compound	symmetry	system	method	remark	result
gallium phosphide	-	diffusion of gallium-site magnesium via gallium vacancies, -4 charge state	RPA+ on r2SCAN's orbitals	The guest and the vacancy have formal charges of one sign, so they may repel, and be kept together only by the definition; In r2SCAN a form with the empty site further from the guest, or the host further rearranged, lies up to 0.3 eV below the lowest compact form; The r2SCAN search in 216 sites also met a path whose top is at only about 1.8 eV; this method missed its lab check	migration energy barrier for 3D percolation 2.10 eV
tetragonal SrCrF4	I4/mcm, No. 140	(001) surface plane, terminated by a half-occupied layer of Cr over 2 F, from the bulk band edges	r2SCAN+U	-	valence band maximum below the vacuum level 5.39 eV
La3AlVS7	P63	(10-10) surface, ending in S over S and La	r2SCAN meta-GGA	-	unoccupied surface-state position below the conduction band edge 0.19 eV; azimuthally averaged tensile surface stress 1.0 N/m
rhombohedral nickel carbonate	R-3c, No. 167	(10-14) surface plane, terminated by O over NiCO	r2SCAN+U	-	surface relaxation Δz of the outer O atoms (relative to the slab center, outward positive) -0.04 Å
cubic HfRh3B	Pm-3m, No. 221	(100) surface plane, terminated by a half-occupied layer of HfRh over Rh2B	r2SCAN meta-GGA	-	vacuum work function 3.77 eV
WTeO6	R-3	(10-11) surface, ending in half a plane of Te over O	r2SCAN meta-GGA	-	E − E_VBM of occupied surface states 0.87 eV; azimuthally averaged tensile surface stress -1.3 N/m
orthorhombic Ba3InGaSn2	Imm2, No. 44	(001) surface plane, terminated by Ba over Sn and Ga and, on the other side, terminated by Ba over Sn and In	r2SCAN meta-GGA	-	avg. surface energy γ_s 0.30 J/m²; mean surface stress (f_xx + f_yy)/2 (tension positive) 0.6 N/m
germanium	-	manganese hopping between interstitial positions, +2 charge state, unpaired electrons: 5	HSE06 hybrid DFT	-	migration energy barrier for 3D percolation 0.61 eV